Computed values

We ran RPBE on rescaled rev-vdW-DF2 geometries on outward hopping of N atoms at the TiSi(210) surface with Si/Ti termination (axes b < c < a, the most weakly bound atom of an adsorbed layer of 10.3 N atoms/nm² (10 per cell), with the others left on the surface, from its most stable site up to 2.15 Å deep to that on the surface) (remark: not checked against measurements; the layer reconstructs the surface, and other reconstructions may be lower) and found that its overall barrier (without zero-point energy) is 1.76 eV.
When H3O⁺-assisted cleavage of the In–N bond by HF in water for the In(OH)F(H2O)-NHIn(OH)2(H2O) cluster model of InN (3 further explicit waters, etchant at 1 mol/L, its parts already together, a path on which the metal first binds the new group) is calculated with r2SCAN-D4/SMD//B3LYP-D4 (remark: this method missed its lab check; the metal has fewer neighbors than in many solids, so may react far more easily than its film; the metal may hold too few waters; ωB97M-V's barriers on metals are below measured ones; forms with a further bridge, which can be much lower, were left out), the log10 of the Eyring rate per bond in s⁻¹ (25 °C, 1 mol/L of preassociated etchant) is -0.2.
When the (S(Si)–Se(Si)) defect complex in Si (charge +1, spin 1/2, about C3v symmetry, nucleus: Se with 3 Si at 2.41 Å, part of the defect, 4.19 Å from the atom with the most spin) is calculated with r2SCAN on HSE06 geometries (remark: probably depends on the cell's size; sensitive to the k-mesh; the isotropic part lacks core polarization; in a test radical the isotropic part was over 25% off the all-electron value), the isotropic ⁷⁷Se hyperfine coupling a is 498 MHz and the axial ⁷⁷Se hyperfine coupling b (A∥ = a + 2b) is 6.70 MHz.
We ran PBEsol ΔSCF on r2SCAN+rVV10 geometries on a surface O atom (bonded to H and Si, and to Ta of the adsorbate; donating an H bond to O; 0.2 Å below the adsorbate-free surface's top heavy atom) beside intact adsorbed TaBr5 on hydroxylated α-cristobalite SiO2(101) (single silanols, 4.9 OH/nm²) (coverage 0.61 per nm²) (remark: its lab check passed, but had no case like this) and found that its core-level O 1s binding energy (from the vacuum level of the adsorbate-free surface, calibrated to one measured line) is 538.95 eV and its core-level O 1s binding-energy shift (relative to the substrate's own line) is 1.01 eV.
We ran DFT-HSE06 on Mg on B's site next to interstitial H in h-BN in P63/mmc (at the measured lattice, charge -1, spin 1/2, about Cs symmetry) (remark: this charge is never the stable one) and found that its net spin on all the B atoms is 0.60 electrons, its net spin on all the H atoms is 0.00 electrons, its net spin on all the Mg atoms is 0.18 electrons and its net spin on all the N atoms is 0.21 electrons.
When the reaction C2* → 2 C* on Al/Co-terminated CoAl(110) precovered with 3.3 I per nm² (0.91 nm² cell) is calculated with RPBE//rev-vdW-DF2 (remark: the barrier may be too high, as the path starts above the reactants' lowest state; the saddle has no imaginary mode on a rigid slab; the surface itself rearranges), the activation barrier from the adsorbed reactant is 2.25 eV, the reverse activation barrier from the separately adsorbed products is 2.18 eV and the energy of the transition state less that on the clean surface, both relative to the gas is 0.62 eV.
We ran LAK on r2SCAN geometries on a Ga atom (bonded to 5 O; 2.32 Å from the defect) at an O vacancy with two H 3.5 and 4.1 Å away (charge 0; as two H on metals; the missing O was bonded to 1 In and 2 Ga; the metals nearest to the vacant site are Ga at 2.0 Å, In at 2.0 Å, Ga at 2.3 Å, In at 3.0 Å and In at 3.5 Å) in amorphous InGaO_x (In/Ga = 1/2) (remark: such values missed their lab check; a learned potential made the glass) and found that its quadrupole coupling C_Q of ⁷¹Ga is -20.6 MHz.
When Sn randomly substituted for Ir in Ir in #225 (2.9 per 100 lattice sites) is calculated with r2SCAN on PBEsol geometries, the rough share of the projected density of states at the Fermi level (on Ir) is 99 % and the rough share of the projected density of states at the Fermi level (on Sn) is 1 %.
We ran optB88-vdW//rev-vdW-DF2 on the reaction Ni(Me-amd)2* → Ni(Me-amd)* + Me-amd* on Ni/Si-terminated NiSi(111) precovered with 7.8 Ni per nm² (1.54 nm² cell, Me-amd: N,N'-dimethylacetamidinate) (remark: the same calculation in rev-vdW-DF2 missed its lab check on clean surfaces' barriers; the saddle has no imaginary mode on a rigid slab) and found that its energy of the transition state relative to the gas-phase reactant is -4.37 eV and its energy of the transition state less that on the clean surface, both relative to the gas is 0.38 eV.
We ran ωB97M-V/SMD//B3LYP-D4 on the first intermediate in the aqueous cleavage of the Si-Sb bond of SiF3-SbH2 (a cluster model of antimony-doped silicon) by HF2⁻ (3 further explicit waters, etchant at 1 mol/L, associative path; at this point: adduct) and found that its Si-Sb Wiberg bond order (bond to the leaving group) is 0.91, its intrinsic atomic orbital charge on the central Si is 1.67 e and its intrinsic atomic orbital charge on the leaving Sb is 0.09 e.
We ran PW6B95-D3(BJ)//ωB97X-D3(BJ) on the gas-phase ligand exchange between Ir(hfac)(CO)2 and AlCl3 yielding IrCl(CO)2 and Al(hfac)Cl2 (hfac: hexafluoroacetylacetonate) (remark: not checked against measurements) and found that its transition-state enthalpy at 298 K (relative to the separated reactants, singlet path, step 1 of 2) is -48.3 kJ/mol.
We ran DFT (LDA) on polar orthorhombic (Pca21) HfO2 with Y on 12.5% of the cation sites, Ge on 6.25% of the cation sites and compensating vacancies on 3.12% of the O sites (stress-free, one quasi-random Hf26Y4Ge2O62 cell, single domain, axis 1 the long one and 3 along the polarization as counted from fluorite) (remark: not checked against measurements; functionals disagree widely) and found that its piezoelectric constant e33 is -1.62 C/m².
When the (Ge(C)–V(C)) defect complex in C in #227 (charge +1, spin 1/2, about C2h symmetry) is calculated with DFT-HSE06, the net spin on all the C atoms is 1.01 electrons and the net spin on all the Ge atoms is -0.01 electrons.
When CdTe in F-43m (in shear on (111) along [-1-12], other stresses relaxed) is calculated with RPBE (remark: the same calculation in r2SCAN missed its lab check; in r2SCAN an instability sets in before the peak), the ideal shear strength (first peak of the true stress) is 3.44 GPa.
We ran r2SCAN-D4/SMD//B3LYP-D4 with 12 explicit outer waters on the aqueous equilibrium [Cd(C6H5O7)(H2O)5]⁻ ⇌ [Cd(C6H5O7)(OH)(H2O)2]²⁻ + 2 H2O + H⁺ (ligand, in any protonation state: citrate) (remark: the same calculation in ωB97M-V/SMD missed its lab check; the method's mean absolute error on like measurements is 2.6 log units) and found that its pKa at 25 °C is 9.1.
When a Ga atom (bonded to 5 O; 3.54 Å from the defect) at an O vacancy (charge 0; the missing O was bonded to 1 In and 2 Ga; nearest metals Ga at 1.5 Å, In at 1.9 Å, Ga at 2.2 Å, Ga at 3.4 Å and Ga at 3.5 Å) in amorphous InGaZnO_x (In/Ga/Zn molar ratio 3/2/1) is calculated with LAK on r2SCAN geometries (remark: such values missed their lab check; a learned potential made the glass), the quadrupole coupling C_Q of ⁷¹Ga is 12.3 MHz.
We ran DFT-r2SCAN on N diffusion along the Σ13 (31-40)[0001] symmetric tilt grain boundary in hcp Ru (remark: this method missed its lab check) and found that its energy of the substitutional N above the most stable state of N there is 0.88 eV and its energy of the interstitial N above the most stable state of N there is 0.00 eV.
We ran r2SCAN+rVV10 on the reaction SiH3* → SiH2* + H* (decomposition of an adsorbed fragment; the group's H moves to a surface Si atom that is bonded to its site) at the two atoms of one dimer (Si-SiH3 and bare Si) on 3C-SiC(001)-2×1 with the rest of the surface covered by H (1.52 nm² cell) and found that its length of the new H-Si bond in the product is 1.49 Å.
When a Si atom (bonded to 2 Si at 2.38 Å and 1 Ge at 2.56 Å; 2.0 Å from the defect's centre; 0.7 Å into the Si from the interface) at a Si vacancy (charge -1; spin moment 1 μB; 0.7 Å into the Si0.5Ge0.5 from the interface) in a stack of coherent Si0.5Ge0.5/Si(001) heterostructure with Si0.5Ge0.5 strained to the substrate is calculated with HSE06 ΔSCF (remark: atoms' shifts narrowly missed their lab check; one small model of the interface; the mean of any spin-split line; includes a move of the unpaired electrons, which photoemission may not show; the frozen core made Si's shifts 12% too large in test molecules; includes this model's interface dipole), the core-level Si 2p binding-energy shift (relative to the mean line inside the Si0.5Ge0.5 without the defect) is -0.02 eV.
When the aqueous oxidation of the Si-C bond of Si(OH)2F-CH2SiH3 (a cluster model of SiC or SiCO) by HO2⁻ (3 further explicit waters, etchant at 1 mol/L, multistep oxidation) is calculated with PBE0-D3(BJ)/SMD//B3LYP-D4 (remark: this method missed its lab check), the Gibbs energy barrier at 25 °C (largest rise from the reactants or any minimum reached first) is 113.8 kJ/mol and the log10 of the Eyring rate per bond in s⁻¹ (25 °C, 1 mol/L of etchant) is -7.1.
We ran DFT-HSE06 on nitrogen interstitial close to the SiO2/Si3N4 interface (1.1 Å into the amorphous SiO2 from interface 2, bonded to 1 N + 1 Si at charge +1, bonded to 3 Si at charge -3) (remark: one site in one model; a metastable level; this method missed its lab check) and found that its transition level above valence band of amorphous Si3N4 (0/-1) is 0.52 eV, its transition level below conduction band of amorphous Si3N4 (0/-1) is 3.93 eV, its transition level above valence band of amorphous SiO2 (0/-1) is 2.85 eV and its transition level below conduction band of amorphous SiO2 (0/-1) is 4.62 eV.
We ran DFT-r2SCAN on the recoil ejection of Hf from the surface of hydroxylated monoclinic HfO2(-111) (2.3 terminal and 2.3 bridging OH per nm²) with OH replaced by F at 4.6 per nm² (kick along the outward normal to the Hf atom, which has 5 Hf-O and 2 Hf-F bonds to the surface and lies 1.19 Å below the highest atom, 1.31 nm² cell at 0 K) (remark: on a coarse k-mesh that may miss the band edges) and found that its calculated band gap of the slab (before the kick) is 4.93 eV.
We ran PBE0-D3(BJ)//ωB97X-D3(BJ) on the gas-phase ligand exchange MoH2Cp2 + Al(N(CH3)2)3 → MoH(N(CH3)2)Cp2 + AlH(N(CH3)2)2 (remark: not checked against measurements) and found that its reaction enthalpy at 298 K is 118.2 kJ/mol.
When tungsten-doped Zn2SnO4 (P4122) with W substituting on 6.25% of Sn sites (7.7×10²⁰ cm⁻³) (periodic array of neutral dopants, at the undoped r2SCAN lattice, no spin-orbit coupling) is calculated with DFT-r2SCAN (remark: not checked against measurements; one dopant per cell can't show mixed charge states; dopant states pin the Fermi level, so the carrier count is an estimate), the number of free electrons per dopant is 0.90.